{"compound": "a-InGaZnO₄ at a low density of 4.75 g/cm³", "system": "Ga atom (bonded to 4 O at 1.83 to 1.90 Å), pristine structure from quench run 8", "method": "HSE06 on r2SCAN geometries", "remark": "such values missed their lab check; a learned potential made the glass", "gallium-71 quadrupolar coupling C_Q [MHz]": 18.8}